Simulation summary

Ca₃As₂P [No. 189], -1.5% [0001] uniaxial strain by r²SCAN -> lattice constant a 7.801 Å, lattice constant c 5.760 Å, density 3.294 g/cm³, mean distance to the nearest neighbour 2.699 Å, shortest distance from As to its first shell of neighbours 2.538 Å, longest distance from As to its first shell of neighbours 2.538 Å
Sn₅C₃ (tin carbide) [No. 121] by GGA-PBEsol -> lowest optical phonon at the zone centre (negative if imaginary) 76.30 cm⁻¹
LiCa2PO [P4/mmm] by rMS-RPBEl -> formation energy -1.68 eV per atom
Ag₈CuNi intermetallic [No. 65] by EAM (force field) -> transverse speed of sound in a polycrystal 1.832 km/s, elastic Debye temperature 242.7 K
MnOsAl intermetallic [No. 129], +1% [100] uniaxial strain by PET-OMat-S (machine-learned potential) -> lowest optical phonon at the zone centre (negative if imaginary) 112.7 cm⁻¹
magnesium fluorosilicate (MgSiF₆) [No. 148] by SevenNet-0 (machine-learned potential) -> lowest optical phonon at the zone centre (negative if imaginary) 77.79 cm⁻¹
tantala (Ta₂O₅) [No. 59], -3% (001) biaxial strain, out-of-plane dimension fixed by GGA-PBEsol -> energy relative to the unstrained cell 44.58 meV/atom, mean in-plane stress, positive in tension -17.84 GPa
NbNiGe (niobium nickel germanide) [No. 216] by HSE -> density of states within about 0.2 eV of the Fermi level 0.607 states/eV per atom, mean Fermi velocity 4.296 10⁵ m/s
L12 NbRh₃, -1.5% biaxial strain parallel to (110) by r²SCAN -> density 11.77 g/cm³, mean distance to the nearest neighbour 2.693 Å, shortest distance from Rh to its first shell of neighbours 2.693 Å, longest distance from Rh to its first shell of neighbours 2.761 Å, strain normal to the (110) plane 0.998 %
InGa₂N₂As [No. 156], +1.2% biaxial strain parallel to (10-10) by GGA-PBEsol -> computed band gap 0.00 eV
TaRh [P4/mmm] by LDA (remark: without LO-TO splitting) -> highest zone-center phonon frequency 205 cm⁻¹
NaAgO₂ (sodium silver oxide) [No. 15] by HSEsol+SOC -> computed smallest direct gap 3.419 eV, hole mass (harmonic mean over directions) 2.513 m_e